DFT results

formula  system  method  average distance between the defect C atom and 2 neighboring N atoms [Å]
zinc-blende boron nitride  C(B)-Mg(B), charge state -2, C1 symmetry  HSE06 at r2SCAN's lattice  1.427